First-principles data

formula	symmetry	case	method	result
PdScTe	F-43m	start: r²SCAN	G₀W₀@r²SCAN	hot-electron lifetime at 2 eV (G0W0) 1.1 fs; inelastic mean free path of electrons at 2 eV from one-shot GW 0.5 nm; quasihole lifetime at 2 eV from one-shot GW 9.8 fs; G0W0 hole inelastic mean free path at 2 eV 5.0 nm; inelastic mean free path of electrons at 5 eV from one-shot GW 0.5 nm
Chevrel-phase Mo$_3$S$_4$	-	-	G₀W₀@r²SCAN	hot-electron lifetime at 2 eV (G0W0) 5.2 fs; inelastic mean free path of electrons at 2 eV from one-shot GW 0.7 nm; inelastic mean free path of electrons at 5 eV from one-shot GW 0.3 nm; quasihole lifetime at 2 eV from one-shot GW 4.3 fs; G0W0 hole inelastic mean free path at 2 eV 0.6 nm
Al$_{25}$Si$_4$	I$\bar{4}$3m	start: r²SCAN	G₀W₀@r²SCAN	hot-electron lifetime at 2 eV (G0W0) 11.7 fs; inelastic mean free path of electrons at 2 eV from one-shot GW 8.8 nm; quasihole lifetime at 2 eV from one-shot GW 9.8 fs; G0W0 hole inelastic mean free path at 2 eV 6.5 nm; inelastic mean free path of electrons at 5 eV from one-shot GW 1.6 nm
Cu$_5$Si$_3$	P6$_3$/mcm	start: r²SCAN	G₀W₀@r²SCAN	hot-electron lifetime at 2 eV (G0W0) 10.1 fs; inelastic mean free path of electrons at 2 eV from one-shot GW 8.4 nm; quasihole lifetime at 2 eV from one-shot GW 13.6 fs; G0W0 hole inelastic mean free path at 2 eV 4.8 nm; inelastic mean free path of electrons at 5 eV from one-shot GW 2.2 nm